Simulation summary

IrCo2Ni2Al5 (space group P4mm, #99) / r2SCAN / volume per atom: 12.0 A^3/atom